Computed values

We ran HSE06 on r2SCAN geometries on a Zn atom (bonded to 4 O and 1 H; to 4 O without the defect; 1.88 Å from the defect) at an O vacancy holding one H (charge +1; as H on metal; the missing O was bonded to 2 Ga and 1 Zn; nearest metals Ga at 1.8 Å, Zn at 2.0 Å, Ga at 2.5 Å, Zn at 3.1 Å and Ga at 3.3 Å) in amorphous Ga-Zn-O with Ga:Zn = 2:1 (remark: such values missed their lab check; a learned potential made the glass) and found that its nuclear quadrupole coupling constant C_Q of ⁶⁷Zn is 16.7 MHz.
We ran r2SCAN on a freestanding [110]-oriented nanowire, 1.04 nm in diameter, of W [Im-3m, No. 229] (24 atoms per repeat) and found that its fraction of bulk bonds broken in the ideal cut (bond cutoff 3.3 Å) is 27 % and its share of atoms with fewer nearest neighbours than in the bulk (ideal cut) is 75 %.
We ran LAK on r2SCAN geometries on an O atom (bonded to 4 Zn at 1.98 to 2.10 Å) in amorphous In-Zn-O with In:Zn = 1:3 (defect-free, quenched sample 2) (remark: such values missed their lab check; a learned potential made the glass) and found that its oxygen-17 quadrupolar coupling C_Q is 4.89 MHz.
When SiMe3Cl adsorbed on bare β-Si3N4(0001) (coverage 0.67 per nm², reacted: split into SiC3H8 (on N and Si), H (on N) and Cl (on Si), 1 Si-Cl and 1 C-H bonds opened) is calculated with RPBE-D3//r2SCAN+rVV10 (remark: not checked against measurements; the surface is metastable, as it has a lower form; other products may be lower), the reactive chemisorption energy, gas-phase reference (negative = exothermic) is -4.09 eV.
We ran RPBE//PBE0-D3(BJ) on the gas-phase reaction Al(CH3CH(CH2)CH3)2(hfac) → Al(CH3CH(CH2)CH3)(CH3CHCH2)(hfac) + CH3 (hfac: hexafluoroacetylacetonate) (remark: not checked against measurements) and found that its Δ_rH(298 K) is 228.9 kJ/mol.
When Ge grain boundary diffusion along the Σ9 (221)[1-10] symmetric tilt boundary in fcc Au is calculated with r2SCAN (remark: this method missed its lab check), the activation energy for migration of the Ge–vacancy pair on Au sites along [1-10] is 0.25 eV, the activation energy for migration of the Ge–vacancy pair on Au sites along [11-4] is 0.40 eV and the Ge interstitial/interstitialcy migration energy, [1-10] direction is 0.36 eV.
When the reaction Al* + F* + Sn(acac)2(g) → Al(acac)* + SnF(acac)(g) at a top Al atom (originally bonded to 3 O and 3 F) on fluorinated α-Al2O3(0001) with 15.3 F/nm² (1.37 nm² cell) is calculated with RPBE//r2SCAN+rVV10 (remark: not checked against measurements), the energy change on ligand uptake is 1.86 eV.
We ran r2SCAN+rVV10 on the etch step *RuOF2 + *F → RuOF3(g) (the Ru is an adatom, and takes F from the terrace) on Ru(0001) with a terrace F coverage of 1.0 nm⁻² (1.01 nm² cell) (remark: not checked against measurements) and found that its surface reaction energy before product desorption is 0.54 eV and its reaction energy to the adsorbed product in its lowest form found is 0.16 eV.